Computed values

Task: estimate the DFT-PBEsol result for tetragonal PbHgS2 (P-4m2) (remark: doubtful).
Answer: mh* (harmonic average over directions) 0.971 m_e

Q: What does AM05 give for orthorhombic YGa4N5 (Immm)?
A: The mh* (harmonic average over directions) is 0.293 m_e.

Task: estimate the DFT (r2SCAN) result for rhombohedral InGaZnO4 (R3m) (biaxial ε∥ = -1.5%, (0001) plane).
Answer: mh* (harmonic average over directions) 1.169 m_e

Q: What does DFT (LDA) give for trigonal MgZnO2 (P3m1) (biaxial ε∥ = -3%, (0001) plane)?
A: The mh* (harmonic average over directions) is 0.980 m_e, the total energy per atom referenced to zero strain is 15.07 meV per atom and the average of the two in-plane principal stresses (tension taken as positive) is -7.083 GPa.

Q: What does PBE+D3 give for rhombohedral MgHgZn3S5 (R3m) (remark: doubtful: the cell isn't fully relaxed)?
A: The mh* (harmonic average over directions) is 0.476 m_e.

Q: What does DFT (LDA) give for Li5PS4Cl2 (Amm2) (-1.5% uniaxial strain along [010])?
A: The mh* (harmonic average over directions) is 1.205 m_e, the total energy per atom referenced to zero strain is 0.648 meV per atom and the uniaxial tensile stress (negative in compression) is -0.653 GPa.

Q: What does DFT (LDA) give for SiC (P63/mmc)?
A: The mh* (harmonic average over directions) is 0.634 m_e.
Measurements on SiC (phase not stated) find a hole mass of 1 m_e (mean value).

Q: What does DFT (r2SCAN) give for B1 NaBr?
A: The mh* (harmonic average over directions) is 1.040 m_e and the temperature of fusion (T_fus) is 977.0 K.
As measured, NaBr (Fm-3m) has a melting point of 754 °C.

Task: estimate the DFT (r2SCAN) result for orthorhombic Na2CrO4 (Cmcm).
Answer: mh* (harmonic average over directions) 3.283 m_e

Q: What does rev-vdW-DF2 give for trigonal WMo3Se2Te6 (P3m1) (+3% uniaxial deformation along [1-100], cell otherwise fixed)?
A: The mh* (harmonic average over directions) is 1.466 m_e, the total energy per atom referenced to zero strain is 8.556 meV per atom and the uniaxial tensile stress (negative in compression) is 3.776 GPa.

Q: What does rev-vdW-DF2 give for cubic Sn3N4 (I-43d) (remark: doubtful)?
A: The mh* (harmonic average over directions) is 2.994 m_e.

Task: estimate the PBEsol+D3(BJ) result for Mg5ZnO6 (Cmmm) (at 8 GPa).
Answer: mh* (harmonic average over directions) 0.796 m_e

Task: estimate the DFT-PBE result for rhombohedral ScY2AlO6 (R3) (remark: doubtful).
Answer: mh* (harmonic average over directions) 2.342 m_e

Task: estimate the DFT (LDA) result for tetragonal GeSi4C5 (I-4) (-3% uniaxial deformation along [110]).
Answer: mh* (harmonic average over directions) 0.508 m_e, total energy per atom referenced to zero strain 12.08 meV per atom and uniaxial tensile stress (negative in compression) -12.37 GPa

Q: What does PBE+D3(BJ) give for CdBiO2Cl (P21/m) (-0.5% uniaxial strain along [001]) (remark: doubtful)?
A: The mh* (harmonic average over directions) is 2.207 m_e.

Task: estimate the revPBE result for rhombohedral Zr3Si3N8 (R3).
Answer: mh* (harmonic average over directions) 1.990 m_e

Task: estimate the DFT-PBEsol result for Sc3In2N5 (C2/m) (+1% uniaxial strain along [001]) (remark: doubtful: the differences between the cells may be largely numerical noise or rounding).
Answer: mh* (harmonic average over directions) 0.490 m_e

Q: What does DFT (r2SCAN) give for tetragonal SrZnO2 (P4/mmm) (remark: doubtful)?
A: The mh* (harmonic average over directions) is 1.090 m_e.

Q: What does DFT-PBEsol give for Al2InGaO6 (P-3m1) (on the lattice of Sc2InGaO6)?
A: The mh* (harmonic average over directions) is 1.418 m_e.

Q: What does DFT-PBE give for orthorhombic SnGeO4 (Pmn2_1)?
A: The mh* (harmonic average over directions) is 1.516 m_e.

Task: estimate the GFN1-xTB (tight binding) result for a 2D form of WMoSe4 (+2.25% uniaxial strain along the shortest lattice vector).
Answer: mh* (harmonic average over directions) 0.954 m_e, total energy per atom referenced to zero strain 4.273 meV per atom and uniaxial stress (tension positive) 1.851 N/m

Q: What does DFT-PBEsol give for LiO4Cl (Cmcm) (remark: doubtful)?
A: The mh* (harmonic average over directions) is 3.686 m_e.

Task: estimate the DFT (LDA) result for tetragonal Ba2SnTiO6 (P4/mmm).
Answer: mh* (harmonic average over directions) 1.280 m_e

Q: What does DFT (r2SCAN) give for orthorhombic KLaZr2O6 (Amm2)?
A: The mh* (harmonic average over directions) is 1.406 m_e.